DFT results

compound & symmetry & system & functional & remark & result \\
\hline
free-standing ZrO$_2$ slab (parent phase: monoclinic P21/c, orientation: (100), cation layers: 6) & - & HF adsorbed on both faces, 2 per 28 Å² on each & r2SCAN+rVV10 & not checked against measurements; sensitive to the arrangement of H; the k-mesh can miss a band edge & ionization energy averaged over both surfaces 7.94 eV; electron affinity E$_{vac}$ − E$_C$ (avg. of both sides) 3.63 eV; theoretical band gap (counting any surface states) 4.3 eV \\
gas-phase conversion of SiH₂Cl₂ to SiH₂ClNHN(CH₃)₂ via protonolysis by (CH₃)₂NNH₂ with release of HCl & - & - & ωB97X-D3(BJ) & - & length of the newly formed Si–N bond in the first product 1.70 Å; first-product Mayer bond order for the newly created Si–N bond 1.21; first product's Hirshfeld charge on silicon 0.37 e; d(H–Cl) of the new bond in the second product 1.28 Å; Mayer bond index for the H-Cl bond formed in the second product 0.99 \\
bare Al(111) & - & C atom (in C2H6N; bonded to 3 H and N; one of 2 alike) of the adsorbed product of the step Hf(NMe2)4 → Hf(NMe2)3* + NMe2*, coverage 0.91 per nm² & RPBE ΔSCF on r2SCAN+rVV10 geometries & not checked against measurements; the product may have lower forms & C 1s XPS chemical shift vs. C bonded to 3 H and N in tetrakis(dimethylamido)hafnium vapor with the work function of the adsorbate-free surface added -1.35 eV \\
beta-Ga2O3 & C2/m & Be on Ga's site, on the 4i site with 4 O neighbours at a mean 1.85 Å & HSE06 & - & shortest Be–O bond length, q = +3 1.59 Å; magnitude of the Be displacement from its lattice site for defect charge +3 1.68 Å; shortest Be–O bond length, q = +2 1.54 Å; magnitude of the Be displacement from its lattice site for defect charge +2 0.43 Å; shortest Be–O bond length, q = +1 1.57 Å; magnitude of the Be displacement from its lattice site for defect charge +1 0.40 Å \\
gas-phase ion-pair formation e⁻ + Si(NHSiMe3) → Si⁻ + NHSiMe3⁺ (rearranged) + e⁻ & - & - & CCSD(T)//ωB97X-D3(BJ) & not checked against measurements & thermodynamic energy threshold E$_{thr}$ at 0 K 8.87 eV \\
bare NiAl(110) surface & - & surface Ni atom (bonded to 6 Al and 4 Ni, and to S of the adsorbate; 0.1 Å above the adsorbate-free surface's top heavy atom) beside intact adsorbed BuSH, θ = 1.08 nm⁻² & RPBE ΔSCF on r2SCAN+rVV10 geometries & its lab check passed, but had no case like this & Ni 2p3/2 XPS peak position on a Fermi-referenced binding-energy scale calibrated with one measured line 852.78 eV; ΔE$_B$(Ni 2p3/2) relative to the substrate line -0.09 eV \\
the gas-phase dissociative electron attachment e⁻ + AsN → As⁻ + N & - & parent molecule: arsenic mononitride & B2GP-PLYP-D3(BJ)//ωB97X-D3(BJ) & not checked against measurements & thermodynamic energy threshold E$_{thr}$ at 0 K 4.17 eV \\
δ-Ni$_2$Si(100) slab in which one Si atom 3.5 Å below the Ni-terminated surface is replaced by Ga & - & unit cell with b < a < c & BEEF-vdW on rescaled rev-vdW-DF2 geometries & the same calculation in rev-vdW-DF2 missed its lab check on pure metals; the clean slab may be magnetic & ΔE for host + GaH$_3$(g) → host with Ga in place of one Si + 3/2 H$_2$(g) + Si(s) -0.77 eV \\
a-InGaZnO$_4$ at a low density of 4.75 g/cm³ & - & O atom (bonded to 2 In, 1 Ga and 1 Zn; 2.67 Å from the defect) at an O vacancy holding one H (charge +1; as H on metal; the missing O was bonded to 2 Ga and 1 Zn; nearest metals Zn at 2.0 Å, Ga at 2.5 Å, Ga at 3.3 Å, In at 3.6 Å and In at 3.7 Å) & r2SCAN & not checked against measurements; a learned potential made the glass; includes a lasting rearrangement of the glass; without the cell's charged background, about 0.2 eV higher per unit of positive charge; with the core hole its sign may differ & O 1s binding energy shift without final-state effects, relative to the O average in the defect-free film 0.79 eV; initial-state contribution to the O 1s binding energy shift, referenced to the same atom with no defect present -0.15 eV \\
WO(OH)* dissociation to WO$_2$* + H* at the (110) surface of tungsten & - & - & harmonic transition-state theory on rev-vdW-DF2 & this method missed its lab check on barriers & log10(k$_1$/s⁻¹), forward step, T = 200 °C 7.5; log10(k$_1$/s⁻¹), forward step, T = 300 °C 8.5; log10(k$_1$/s⁻¹), forward step, T = 400 °C 9.2; log10 of the site-normalized backward rate constant in s⁻¹ at unit coverages, 300 °C 1.5 \\
gas-phase dissociative electron attachment e⁻ + TaCl3(OEt) → TaCl2(OEt) + Cl⁻ & - & - & ωB97M-V//ωB97X-D3(BJ) & not checked against measurements; spin-contaminated & thermodynamic energy threshold E$_{thr}$ at 0 K 0.64 eV \\
the reaction ScI3* + AlCl2* → AlCl2I* + ScI2* on Al/Sc-terminated Al3Sc(111) & - & - & RPBE//rev-vdW-DF2 & this method puts whole depositions too far uphill & reaction energy E$_{rxn}$, non-interacting separate adsorbates 0.77 eV \\
TiBr$_4$ + SiF$_2$ → Ti(SiBrF$_2$)Br$_3$ (insertion, gas phase) & - & - & r2SCAN-D4//ωB97X-D3(BJ) & the same calculation in ωB97M-V missed its lab check on transition metals' reaction enthalpies & reaction enthalpy ΔH$_r$ (298 K) -67.0 kJ mol⁻¹ \\
monoclinic P21/c ZrO$_2$ co-doped with Gd (3.12%) and Nb (3.12%) on the cation sublattice & - & zero pressure, one Zr$_{30}$GdNbO$_{64}$ SQS & HSE06 on r2SCAN+rVV10 geometries & not checked against measurements; 4f levels left out & HOMO energy relative to the polar Pca2_1 phase, anion-aligned -0.02 eV; E$_{CBM}$ − E$_{CBM}$(polar Pca21 phase), aligned at the anions -0.08 eV \\
amorphous SiO$_2$ with 4.1×10¹⁴ OH/cm² & - & Mo(C6H6)2 adsorbed on a full inhibitor layer of (dimethylamino)trimethylsilane (bound by SiMe3(NMe2) + H* → SiC3H9* + C2H7N; 2.8 per nm²), less one molecule per cell,, 1.45 nm² supercell & HSE06-D3(BJ)//r2SCAN+rVV10 & not checked against measurements; a structure isn't fully relaxed; one patch of a glass that a learned potential made; the slab has a lower form & E$_{ads}$ of the molecule (negative = bound) -0.79 eV \\
splitting of RhCl(PF₃)₂* into co-products RhCl(PF₃)* and PF₃* on the (111) face of rhodium & - & - & RPBE//rev-vdW-DF2 & this method puts whole depositions too far uphill & reaction energy E$_{rxn}$, non-interacting separate adsorbates -0.46 eV \\
gas-phase reaction VCp2 → VCp + Cp & - & - & PBE0-D3(BJ) & - & r(V-C), leaving ligand, reactant geometry 2.267 Å; summed Wiberg-Mayer bond order to the departing ligand 1.17; total Bader charge of the departing ligand in the reactant complex -0.61 e; unrelaxed electronic dissociation energy 518 kJ mol⁻¹ \\
CH$_3$NC(CH$_2$)NCH$_2$(ads) → CH$_3$NCCH$_2$(ads) + CH$_2$N(ads) on RhSi(011) with Si termination, MnP structure type, axes b < a < c & - & - & harmonic transition-state theory on rev-vdW-DF2 & this method missed its lab check on barriers & log10(k$_1$/s⁻¹), forward step, T = 200 °C 6.0; log10(k$_1$/s⁻¹), forward step, T = 300 °C 7.5; log10(k$_1$/s⁻¹), forward step, T = 400 °C 8.6; log10 of the site-normalized backward rate constant in s⁻¹ at unit coverages, 300 °C 5.8 \\
the Σ67 (337)[1-10] symmetric tilt grain boundary in diamond-cubic C & - & - & r2SCAN & not checked against measurements & work of cohesion of the perfect crystal across the grain-boundary planes 11.58 J m-2 \\
the reaction CH3C* → CH2C* + H* on Si-terminated NiSi2(111) & - & - & RPBE//rev-vdW-DF2 & not checked against measurements & reaction energy E$_{rxn}$, non-interacting separate adsorbates 0.06 eV \\
CH$_3$CH$_2$CH bound to the (001) face of β-Mo$_2$N terminated by both molybdenum and nitrogen & - & - & RPBE//rev-vdW-DF2 & the same calculation in rev-vdW-DF2 missed its lab check & reaction energy of formation from gaseous CH$_4$ and gaseous H$_2$ 2.82 eV \\
amorphous HfO$_2$ with 6.7×10¹⁴ OH/cm² & - & reaction Hf(NEtMe)4 → HfC12H32N4(H)* (in which the surface's O-H bond parts, with what it took from the surface in brackets; Hf(NEtMe)4 = tetrakis(ethylmethylamido)hafnium) at a full inhibitor layer of (dimethylamino)trimethylsilane (bound by SiMe3(NMe2) + H* → SiC3H9* + C2H7N; 2.5 per nm²), 1.19 nm² supercell & ωB97M-V//r2SCAN+rVV10 & not checked against measurements; a product has no bond to the surface, and might desorb; one patch of a glass that a learned potential made & reaction energy with the products still adsorbed, referenced to the separated reactants -0.77 eV \\
TaN(001)/amorphous HfO$_2$/TaN(001) & - & O atom (bonded to 3 Hf at 2.07 to 2.21 Å; 4.2 Å into the amorphous HfO2 from the electrode's outer plane) in a stack & LAK ΔSCF on r2SCAN geometries & atoms' shifts narrowly missed their lab check; one small model of the interface; the shift's zero is unsure by a few tenths of an eV & O 1s peak shift toward higher binding energy from the average position in a-HfO$_2$ at 3 to 5.5 Å from the metal surface 0.09 eV \\
alpha-Al2O3 & R-3c & Sb on Al's site, charge -1, spin 1/2, about C3 symmetry, nucleus: Al with 6 O at 1.85 to 2.00 Å, 4.63 Å from the atom with the most spin, mean of 3 alike & HSE06 & the isotropic part lacks core polarization & ²⁷Al isotropic hyperfine coupling constant 5.47 MHz; ²⁷Al dipolar hyperfine coupling b (A$_∥$ = a$_{iso}$ + 2b) 0.54 MHz \\